Computed values

| crystal | theory | remark | result |
|---|---|---|---|
| cubic BaSnO3(100) covered by rhombohedral KTbS2(0001), fit 3 | r2SCAN+rVV10 | - | W_sep 0.712 J/m^2; shortest nearest-neighbor distance across the interface 2.70 angstrom; interface dipole -2.43 eV |
| post-perovskite CaPtO3(010) covered by cubic TiN(100), fit 3 | r2SCAN+rVV10 | this method failed a lab check: work of separation | W_sep 1.63 J/m^2 |
| hexagonal La(0001) covered by orthorhombic NiSi(011) | r2SCAN+rVV10 | - | W_sep 3.23 J/m^2; shortest nearest-neighbor distance across the interface 2.80 angstrom; work function difference (NiSi minus La) 1.44 eV |
| tetragonal InGaAs2(001) [zincblende (100)] covered by cubic ThN(100) | r2SCAN+rVV10 | this method failed a lab check: work of separation | W_sep 1.66 J/m^2 |
| Pm-3m HoTl(100) on I4/mmm In(110) | r2SCAN+rVV10 | - | W_sep 2.28 J/m^2; shortest nearest-neighbor distance across the interface 3.16 angstrom; work function difference (HoTl minus In) -0.601 eV |
| cubic PbSe(100) covered by bcc Na(100) | r2SCAN+rVV10 | this method failed a lab check: work of separation | W_sep 0.576 J/m^2 |
| cubic GaP(100) covered by monoclinic InGa3N4(010) [wurtzite (11-20)] | r2SCAN+rVV10 | - | W_sep 1.77 J/m^2; shortest nearest-neighbor distance across the interface 1.94 angstrom; interface dipole 0.168 eV |
| c-BN(110) covered by tetragonal ZrO2(100) | r2SCAN+rVV10 | - | W_sep 2.44 J/m^2; shortest nearest-neighbor distance across the interface 1.53 angstrom; interface dipole -2.71 eV |